Computed values

β-CaB2H8 in P42/m, tetragonal, zinc-on-boron substitution, x_Zn = 12.5% by BLYP → net spin magnetization integrated over the cell 1 Bohr magnetons, maximum local spin moment 0.201 Bohr magnetons
W3MoSe8 in Pmm2, orthorhombic, neutral tungsten monovacancy (site 3 of 3), simulation box of 24 atoms by vdW-DF-C09 (remark: doubtful) → net spin magnetization integrated over the cell 0.137 Bohr magnetons, maximum local spin moment 0.024 Bohr magnetons
HfTi3O8 in Cmmm, Nb substituting for Ti (site 1 of 2), 1 in 6 by PBEsol+U → net spin magnetization integrated over the cell 1 Bohr magnetons, maximum local spin moment 0.309 Bohr magnetons
CsSbP2O8 in P-3, trigonal, neutral phosphorus monovacancy, simulation box of 36 atoms by PBEsol → net spin magnetization integrated over the cell 1 Bohr magnetons, maximum local spin moment 0.441 Bohr magnetons
MgSiP2O8 in Amm2, orthorhombic, neutral phosphorus monovacancy (site 1 of 2), simulation box of 24 atoms by SCAN → net spin magnetization integrated over the cell 3 Bohr magnetons, maximum local spin moment 0.793 Bohr magnetons
InGa3Se4 in P21/m, monoclinic, silicon-on-indium substitution, on 1 of 4 sublattice sites by LDA (remark: doubtful) → net spin magnetization integrated over the cell 0.000 Bohr magnetons, maximum local spin moment 0.000 Bohr magnetons
zinc gallium oxide spinel, neutral gallium antisite on the zinc site, simulation box of 28 atoms by PBEsol (remark: doubtful) → net spin magnetization integrated over the cell 0.191 Bohr magnetons, maximum local spin moment 0.035 Bohr magnetons
Al5P3As2 in R3m, Sn substituting for As (site 1 of 2), 1 in 6 by WC (remark: doubtful: the moment doesn't fit the electron count, so bands are partly filled on this k-mesh) → net spin magnetization integrated over the cell 0.543 Bohr magnetons, maximum local spin moment 0.077 Bohr magnetons
MgCd3Zn2O6 in P3m1, trigonal, copper-on-zinc substitution (site 2 of 2), x_Cu = 25% by r2SCAN+D4 → net spin magnetization integrated over the cell 1.084 Bohr magnetons, maximum local spin moment 0.706 Bohr magnetons
CsCl-type TlI in Pm-3m, neutral I interstitial, 32-atom cell by B3LYP (remark: doubtful) → net spin magnetization integrated over the cell 1 Bohr magnetons, maximum local spin moment 0.235 Bohr magnetons
tetragonal strontium titanium oxide in I4/mcm, tetragonal, neutral titanium antisite on the strontium site, simulation box of 40 atoms by rSCAN (remark: doubtful: the moment doesn't fit the electron count, so bands are partly filled on this k-mesh) → net spin magnetization integrated over the cell 0.621 Bohr magnetons, maximum local spin moment 0.819 Bohr magnetons
LiMnAs in P4/nmm, tetragonal, neutral lithium antisite on the arsenic site, simulation box of 24 atoms by PBEsol → net spin magnetization integrated over the cell 0.000 Bohr magnetons, maximum local spin moment 3.345 Bohr magnetons
B3 aluminium antimonide, neutral antimony monovacancy, simulation box of 32 atoms by PBEsol (remark: doubtful) → net spin magnetization integrated over the cell 0.332 Bohr magnetons, maximum local spin moment 0.014 Bohr magnetons
HfTi2GeO8 in Cmm2, orthorhombic, neutral oxygen monovacancy (site 2 of 4), simulation box of 24 atoms by PBEsol (remark: doubtful) → net spin magnetization integrated over the cell 0.261 Bohr magnetons, maximum local spin moment 0.089 Bohr magnetons
TiSiC2 in P3m1, trigonal, tantalum-on-titanium substitution (site 2 of 3), on 1 of 9 sublattice sites by LDA (remark: doubtful: the moment doesn't fit the electron count, so bands are partly filled on this k-mesh) → net spin magnetization integrated over the cell 0.663 Bohr magnetons, maximum local spin moment 0.112 Bohr magnetons
InGa3N4 in Pc, monoclinic, carbon-on-nitrogen substitution (site 4 of 4), x_C = 12.5% by r2SCAN+rVV10 (remark: doubtful: the moment doesn't fit the electron count, so bands are partly filled on this k-mesh) → net spin magnetization integrated over the cell 0.839 Bohr magnetons, maximum local spin moment 0.215 Bohr magnetons
α-Al2O3 in R-3c, neutral Al vacancy, 40-atom cell by PBEsol → net spin magnetization integrated over the cell 2.999 Bohr magnetons, maximum local spin moment 0.363 Bohr magnetons
W2S3Te in P3m1, trigonal, neutral tungsten monovacancy (next to 6 S), simulation box of 24 atoms by rev-vdW-DF2 (remark: doubtful: the moment doesn't fit the electron count, so bands are partly filled on this k-mesh) → net spin magnetization integrated over the cell 0.678 Bohr magnetons, maximum local spin moment 0.085 Bohr magnetons
WMoSe4 in P-6m2, hexagonal, neutral tungsten antisite on the selenium site (next to 3 Mo), simulation box of 24 atoms by r²SCAN → net spin magnetization integrated over the cell 2 Bohr magnetons, maximum local spin moment 0.982 Bohr magnetons
InAlPSb in P3m1, trigonal, neutral phosphorus antisite on the aluminum site, simulation box of 36 atoms by PBEsol (remark: doubtful) → net spin magnetization integrated over the cell 0.220 Bohr magnetons, maximum local spin moment 0.020 Bohr magnetons
LaYNb2O8 in C2, monoclinic, neutral lithium in an interstitial position, simulation box of 24 atoms by LAK → net spin magnetization integrated over the cell 1 Bohr magnetons, maximum local spin moment 0.435 Bohr magnetons
tetragonal scheelite bismuth orthovanadate, germanium-on-bismuth substitution, on 1 of 4 sublattice sites by PBEsol → net spin magnetization integrated over the cell 1 Bohr magnetons, maximum local spin moment 0.132 Bohr magnetons
nickel monoxide in R-3m, rhombohedral, phosphorus-on-oxygen substitution, on 1 of 14 sublattice sites by PBEsol (remark: doubtful) → net spin magnetization integrated over the cell 0.004 Bohr magnetons, maximum local spin moment 1.249 Bohr magnetons
InAlAsP in Pmm2, orthorhombic, neutral aluminum antisite on the arsenic site, simulation box of 32 atoms by r²SCAN (remark: doubtful) → net spin magnetization integrated over the cell 0.212 Bohr magnetons, maximum local spin moment 0.022 Bohr magnetons